Computed values

At the r²SCAN level, Bi2CrZr3Hf3 in P-62m shows a closest Zr–Cr contact distance of 2.67 Å, a closest Hf–Cr contact distance of 3.04 Å and a closest Zr–Bi contact distance of 3.04 Å.